trigonal TaSi4C5 (space group P3m1, trigonal), substitutional Bi impurity at the Ta site, site fraction 1/4 by hybrid DFT (HSE06) => density of states N(E) averaged over approximately EF ± 0.4 eV 0.121 states/eV per atom
triclinic TlInAs2P4Se12 (space group P1, triclinic) by DFT (PBEsol) => hole effective mass (harmonic mean over directions) 0.537 m_0, mixing energy relative to TlAsP2Se6 and InAsP2Se6 in the P21 structure 0.186 meV/atom
orthorhombic InAlN2 (space group Pna21, orthorhombic), (1 0 0) facet, 8.6 Å slab by HSE12s => E_vac − E_CBM 3.74 eV
tetragonal Ge3N4 (space group I41/amd, tetragonal), substitutional Fe impurity at the Ge site (4-fold site), site fraction 1/12 by MACE-MPA-0 (machine-learned potential) => substitutional energy 1.01 eV